DFT results

rhombohedral CoAlSi6(10-11) surface (space group R-3), no spin
functional: r²SCAN
surface energy: 1.31 J/m²

monoclinic PdGeO4 (space group P2/m)
functional: r²SCAN
density: 6.75 g/cm³
energy above competing phases: 38 meV/atom
cohesive energy: 4.29 eV/atom

orthorhombic Cs2BiSb (space group P2_12_12_1)
functional: HSE
computed band gap: 0.95 eV

orthorhombic RbNaMgCl4 (space group Pmc2_1)
functional: r²SCAN
density: 2.63 g/cm³
energy above competing phases: 26 meV/atom
cohesive energy: 3.42 eV/atom